Calculated properties

compound & space group & case & method & result \\
\hline
AlCoU & P-62m & Hg dopant on an Al site, site fraction 1/9 & DFT-LDA & density of states N(E) averaged over approximately E$_{F}$ ± 0.4 eV 1.723 states/eV per atom; spin polarisation of the electronic states near the Fermi level 27.27 %; total magnetization of the cell 7.131 Bohr magnetons; largest single-site spin moment (m$_{max}$) 0.950 Bohr magnetons \\
Zn$_{2}$CdTe$_{3}$ & Cmc2$_{1}$ & (100) face, 6.6 Å thick layer & r²SCAN & theoretical bandgap energy 2.47 eV \\